DFT results

We ran rev-vdW-DF2 on adsorbed Ti(HI)NI2 on N/Ti-terminated TiN(100) (remark: a bond is so stretched that an adsorbate may be little more than its pieces) and found that its d_Ti–N of the adsorbed species is 1.72 Å.